molybdenum hemicarbide (No. 60), ζ-Fe2N-type structure, axes a < c < b, in shear on (010) along [100], other stresses relaxed by DFT-r2SCAN (remark: past the first instability in r2SCAN) => minimum Mo–C distance at maximum stress among atoms that are neighbors in the unstrained crystal 2 angstrom, largest separation of initially neighbouring molybdenum and carbon atoms at the highest stress reached 2.36 angstrom